Calculated properties

Compound & Case & Method & Remark & log10(rate on Ru(0001) / rate on hydroxylated SiC) at 150 °C & log10(rate on Ru(0001) / rate on hydroxylated SiC) at 250 °C & log10(rate on Ru(0001) / rate on hydroxylated SiC) at 350 °C \\
\hline
bare Ru(0001) versus 4H-SiC(0001), with one OH on each top Si atom & initial uptake of bis(cyclopentadienyl)ruthenium with no inhibitor, precursor at 10 Pa & transition-state theory on r2SCAN+rVV10 (no better than guessing on published processes) & this method missed its lab check on sticking probabilities; first steps on ideal surfaces, not a film's selectivity; this approach missed its lab check on selectivity; uptake on Ru(0001) may be too high; uptake on hydroxylated SiC may be too low & 33.3 & 27.7 & 23.8 \\